We ran DFT-HSE06 on the (101) face of ZrPd5In4 (space group P4/mmm) (6.5 Å thick) (remark: doubtful: it includes the strain energy of another functional's geometry) and found that its surface energy σ is 1.40 J/m².
When a substitutional zinc impurity at the aluminum site in In3GaAl2Sb6 (space group P2) (1 of 4 replaced) is calculated with MACE-MPA-0 (machine-learned potential), the energy of substitution is 0.17 eV.
We ran BEEF-vdW on a substitutional gallium impurity at the boron site in PdNi2B (space group Cmcm) (1 of 6 replaced) and found that its N(E) within ~0.4 eV of EF is 0.793 states/eV per atom.
We ran DFT-r2SCAN on Y3MnAl3SiGe (space group P-6) (remark: doubtful) and found that its formation energy is -0.69 eV/atom.
We ran r²SCAN+D4 on an ultrathin sheet of LiZnCl3 (space group C2/m) (1-layer) and found that its conduction band minimum below the vacuum level is 2.79 eV.
We ran MS-PBEl on a substitutional bismuth impurity at the tellurium site in Sc2Se2Te (space group Immm) (1 of 9 replaced) and found that its net magnetic moment of the simulation cell (spin only) is 1 Bohr magnetons and its largest on-site spin moment is 0.320 Bohr magnetons.
We ran MACE-MPA-0+D3(BJ) (machine-learned potential) on MgCd3Zn2S6 (space group P31m) and found that its wavenumber of the lowest-lying optical phonon at the Brillouin zone centre (negative if imaginary) is 51.51 1/cm.
When BaSrZnP2 (space group Cmc2_1) is calculated with PET-MAD-S 1.6 (machine-learned potential), the Hill-averaged shear modulus GH is 28.74 GPa, the E_Hill is 71.71 GPa, the ν_VRH is 0.247, the longitudinal wave speed cL in a polycrystal is 4.424 km/s, the transverse acoustic velocity vT in polycrystalline form is 2.563 km/s and the Debye characteristic temperature from elastic data is 283.2 K.
We ran DFT-r2SCAN on Ru2ZnO6 (space group P4_2/mnm) and found that its volume per atom is 10.5 Å3/atom.
When Pd3AuSn (space group C2/c) is calculated with DFT-r2SCAN, the formation energy is -0.36 eV/atom.
We ran evGW0@r²SCAN on SiS (space group Imma) and found that its theoretical band-gap energy is 1.24 eV.
When Ba2SrCu3As3 (space group R32) is calculated with DFT-HSE06, the formation energy is -0.91 eV/atom.